Computed values

| compound | case | theory | remark | result |
|---|---|---|---|---|
| bare TiN(100) surface | reaction Hf(MeCp)2Me2 → C14H19Hf* + H* (by C-H scission, with the H going to the surface's N; Hf(MeCp)2Me2 = dimethylbis(methylcyclopentadienyl)hafnium), 1.78 nm² supercell | r²SCAN+rVV10 | this method missed its lab check on barriers | activation energy from the adsorbed state 1.13 eV; TS energy relative to separated reactants -0.09 eV |
| a-HfO2 with a surface OH coverage of 6.7 per nm² | reaction Hf(NEtMe)4 → HfC12H32N4(H)* (in which the surface's O-H bond parts, with what it took from the surface in brackets; Hf(NEtMe)4 = tetrakis(ethylmethylamido)hafnium), 1.19 nm² supercell | HSE06-D3(BJ)//r²SCAN+rVV10 | r2SCAN+rVV10 missed its lab check on barriers; crowded by its periodic images; includes a rearrangement of the surface; one patch of a glass that a learned potential made | activation energy from the adsorbed state 0.50 eV |